First-principles data

r2SCAN gives Mg9GaO8 (space group P-3m1) a density of 3.75 g/cm³, an energy above competing phases of 41 meV/atom, a cohesive energy of 4.90 eV/atom and a states at Fermi level of 0.03 per eV per atom.

r2SCAN predicts that ScTi7O12 (space group Pca2_1) has a density of 4.42 g/cm³, an energy above competing phases of 50 meV/atom, a cohesive energy of 6.75 eV/atom and a states at Fermi level of 0.33 per eV per atom.

r2SCAN+rVV10 gives Be3TeSe2 (space group P3_1) a density of 4.61 g/cm³, an energy above competing phases of 29 meV/atom and a cohesive energy of 4.01 eV/atom.

r2SCAN gives Sr2SiSb4 (space group I-42d) a density of 4.84 g/cm³, an energy above competing phases of 133 meV/atom and a cohesive energy of 3.19 eV/atom.

r2SCAN+U gives LuCuO2 (space group R-3m) a density of 7.74 g/cm³ and an energy above competing phases of 24 meV/atom.

r2SCAN gives Tm6C2O2N (space group P-3m1) a density of 10.41 g/cm³, an energy above competing phases of 35 meV/atom and a states at Fermi level of 0.28 per eV per atom.

r2SCAN+rVV10 gives Mg2CdZn2Se5 (space group Imm2) a density of 4.57 g/cm³, an energy above competing phases of 21 meV/atom and a cohesive energy of 3.23 eV/atom.

r2SCAN predicts that Lu2Co3Ga9 (space group Cmcm) has a density of 9.14 g/cm³, an energy above competing phases of -9 meV/atom, a cohesive energy of 3.89 eV/atom and a states at Fermi level of 0.34 per eV per atom.

r2SCAN gives molybdenum borocarbide (space group Cmcm) a density of 8.63 g/cm³, an energy above competing phases of 63 meV/atom, a cohesive energy of 6.55 eV/atom and a states at Fermi level of 0.36 per eV per atom. Experimentally, it has a density of 8.74 g/cm³ (from unit cell).

r2SCAN predicts that BeCP2 (space group I-42d) has a density of 2.83 g/cm³, an energy above competing phases of 321 meV/atom and a cohesive energy of 4.53 eV/atom.

r2SCAN+rVV10 predicts that Bi2OSe2 (space group C2/m) has a density of 7.75 g/cm³, an energy above competing phases of 57 meV/atom and a cohesive energy of 3.36 eV/atom.

r2SCAN gives W6O15N (space group Pmma) a density of 8.11 g/cm³, an energy above competing phases of 45 meV/atom, a cohesive energy of 6.46 eV/atom and a states at Fermi level of 0.30 per eV per atom.

r2SCAN gives Na2YO2F (space group P-3m1) a density of 3.85 g/cm³, an energy above competing phases of 11 meV/atom and a cohesive energy of 5.15 eV/atom.

r2SCAN predicts that MoRe3CN (space group P3m1) has a density of 16.25 g/cm³, an energy above competing phases of 59 meV/atom, a cohesive energy of 6.95 eV/atom and a states at Fermi level of 0.28 per eV per atom.

r2SCAN predicts that Sc4BeB6 (space group Cmmm) has a density of 3.43 g/cm³, a cohesive energy of 5.89 eV/atom and a states at Fermi level of 0.356 per eV per atom.

r2SCAN+rVV10 predicts that K2Li2Ba4Ag4Po3Te9 (space group Pmm2) has a density of 6.30 g/cm³, a cohesive energy of 3.43 eV/atom and a states at Fermi level of 0.108 per eV per atom.

r2SCAN gives CaTi2O5 (space group Pmmn) a density of 3.49 g/cm³, an energy above competing phases of 24 meV/atom and a cohesive energy of 6.59 eV/atom.

r2SCAN gives Co4Pt (space group I4/m) a density of 12.05 g/cm³, an energy above competing phases of 58 meV/atom, a cohesive energy of 4.95 eV/atom and a states at Fermi level of 0.92 per eV per atom.

r2SCAN predicts that Cu3RuO6 (space group R-3) has a density of 6.40 g/cm³, an energy above competing phases of 79 meV/atom, a cohesive energy of 4.26 eV/atom and a states at Fermi level of 0.29 per eV per atom.

r2SCAN gives LaSnBi (space group Cmcm) a density of 8.17 g/cm³, an energy above competing phases of 38 meV/atom, a cohesive energy of 3.99 eV/atom and a states at Fermi level of 0.34 per eV per atom.

r2SCAN+rVV10 gives NaAgGaAlO4 (space group P21) a density of 4.74 g/cm³, an energy above competing phases of 63 meV/atom and a cohesive energy of 4.91 eV/atom.

r2SCAN+D4 predicts that GaGeSe (space group R-3m) has a density of 5.07 g/cm³ and an energy above competing phases of 8 meV/atom.

r2SCAN gives ScHfOs2 (space group Fm-3m) a density of 15.02 g/cm³, a cohesive energy of 7.27 eV/atom and a states at Fermi level of 0.583 per eV per atom.

r2SCAN predicts that Mg3InB4 (space group P-6m2) has a density of 3.81 g/cm³, an energy above competing phases of 16 meV/atom, a cohesive energy of 4.19 eV/atom and a states at Fermi level of 0.20 per eV per atom.

r2SCAN+rVV10 predicts that CsAg4GaSnAs4Se12 (space group I-4) has a density of 5.25 g/cm³, an energy above competing phases of 19 meV/atom and a cohesive energy of 3.15 eV/atom.

PBEsol predicts that Nb9AuIn (space group R3m) has a density of 9.77 g/cm³, an energy above competing phases of 97 meV/atom and a states at Fermi level of 1.02 per eV per atom.

r2SCAN predicts that Nb4CAs3 (space group P63/mmc) has a density of 7.91 g/cm³, an energy above competing phases of 1 meV/atom, a cohesive energy of 6.03 eV/atom and a states at Fermi level of 0.23 per eV per atom.

r2SCAN+U predicts that Bi2CdMnO6 (space group R3) has a density of 8.57 g/cm³ and an energy above competing phases of 48 meV/atom.

r2SCAN+U gives Co2Ga2GeO8 (space group C2/m) a density of 5.75 g/cm³ and an energy above competing phases of 42 meV/atom.

r2SCAN predicts that Mo3Si (space group I-42m) has a density of 8.81 g/cm³, a cohesive energy of 5.61 eV/atom and a states at Fermi level of 0.387 per eV per atom. Experimentally, Mo3Si (cubic, Pm-3n) has a density of 8.97 g/cm³ (theoretical density).

r2SCAN+rVV10 predicts that Li3Ti4Ni4In3Sn (space group R3m) has a density of 6.83 g/cm³, an energy above competing phases of 53 meV/atom and a cohesive energy of 4.10 eV/atom.

r2SCAN predicts that Ta2CP (space group P6_3/mmc) has a density of 12.48 g/cm³, an energy above competing phases of 23 meV/atom, a cohesive energy of 7.56 eV/atom and a states at Fermi level of 0.29 per eV per atom.